DFT results

With r²SCAN, we obtain for the F–H complex (F_O–H_i) in α-aluminium oxide (space group R-3c, no. 167) (charge -2, C1 symmetry, local vibrational mode: the highest of 3, an asymmetric Al-H-Al stretch) a fraction of the mode's kinetic energy localized on the defect's H atom of 0.98 and a vibration angle of the defect's H atom with respect to the c-axis of 4 °.

With r²SCAN, we obtain for the C–Si complex (C_O–Si_Hf) in m-hafnium dioxide (charge -2, at a 4-fold site of O, C1 symmetry, local vibrational mode: the 2nd highest of 2, shared by the defect's Si and C) (remark: may lie within the host's longitudinal optical band) a fraction of the mode's kinetic energy localized on the defect's C atom of 0.68, a fraction of the mode's kinetic energy localized on the defect's Si atom of 0.14 and a mode kinetic energy fraction on O at 2.77 Å from the defect's C of 0.05.

Calculations on the Te–C complex (Te_Si–C_i) in diamond cubic silicon (charge +2, C1 symmetry, local vibrational mode: the 3rd highest of 5, mostly of atoms other than the defect's C) with r²SCAN yield a mode KE fraction on one Si (1.95 Å from defect C) of 0.31, a mode KE fraction on one Si (1.91 Å from defect C) of 0.28, a fraction of the mode's kinetic energy on a nearby Si atom (larger contribution of 2 such atoms) of 0.10, a mode kinetic energy fraction on the smaller contributor of 2 nearby Si atoms of 0.08, a fraction of the mode's kinetic energy localized on the defect's C atom of 0.07 and a mode KE fraction on one Si (1.93 Å from defect C) of 0.07.

Calculations on Mg on Si's site next to Si on C's site in 4H-SiC (space group P63mc) (4H polytype, charge 0, C3v symmetry, local vibrational mode: the 2nd highest of 2, mostly of atoms other than the defect's Mg, 2-fold degenerate, in a phonon gap) with r²SCAN yield a fraction of the mode's kinetic energy localized on the defect's Mg atom of 0.04, a mode KE fraction on one C at 2.02 Å from defect Mg (3rd highest of 3 values) of 0.03, a fraction of the mode's kinetic energy on a Si atom 2.53 Å from the defect's Mg atom (smaller fraction of 2 such atoms) of 0.03 and a mode KE fraction on one C (2.24 Å from defect Mg) of 0.03.

Calculations on the P–vacancy complex (P_Si–V_O) in alpha-quartz silicon dioxide (charge +1, C1 symmetry, local vibrational mode: the only one, mainly a stretch of O-P, in a phonon gap) with r²SCAN yield a mode kinetic energy fraction on O at 1.56 Å from the defect P atom (higher value of 2 such neighbors) of 0.45, a fraction of the mode's kinetic energy localized on the defect's P atom of 0.20, a mode kinetic energy fraction on O at 1.56 Å from the defect P atom (lower value of 2 such neighbors) of 0.08 and a kinetic energy fraction of the mode localized on an O atom near the defect of 0.07.

Calculations on the Al–H complex (Al_Si–H_i) in beta-silicon nitride (space group P63/m, no. 176) (charge 0, C1 symmetry, local vibrational mode: the highest of 5, mainly a stretch of N-H) with r²SCAN yield a fraction of the mode's kinetic energy localized on the defect's H atom of 0.93, a mode kinetic energy fraction on N at 1.06 Å from the defect's H of 0.06 and a vibration angle of the defect's H atom with respect to the c-axis of 5 °.

Calculations on the Li–Si complex (Li_Ga–Si_Ga) in wurtzite gallium(III) nitride (space group P63mc, no. 186) (charge -1, Cs symmetry, local vibrational mode: the 3rd highest of 5 found about its light atoms) with r²SCAN (remark: further local modes may be missing; may lie within the host's longitudinal optical band) yield a fraction of the mode's kinetic energy localized on the defect's Si atom of 0.18, a mode kinetic energy fraction on N at 1.80 Å from the defect Si atom (higher value of 2 such neighbors) of 0.18, a mode kinetic energy fraction on N at 1.80 Å from the defect Si atom (lower value of 2 such neighbors) of 0.11, a mode kinetic energy fraction on N at 1.79 Å from the defect's Si of 0.10, a mode kinetic energy fraction on N at 1.72 Å from the defect's Si of 0.04 and a fraction of the mode's kinetic energy on a nearby N atom (larger contribution of 2 such atoms) of 0.03.

With r²SCAN, we obtain for the vacancy–H complex (V_O–H_i) in ordered Hf0.5Zr0.5O2 (space group Pc, no. 7) (polar orthorhombic phase, Hf and Zr in alternate (001) planes, charge -3, at a 3-fold site of O, C1 symmetry, local vibrational mode: the 3rd highest of 3) (remark: may lie within the host's longitudinal optical band) a fraction of the mode's kinetic energy localized on the defect's H atom of 0.87.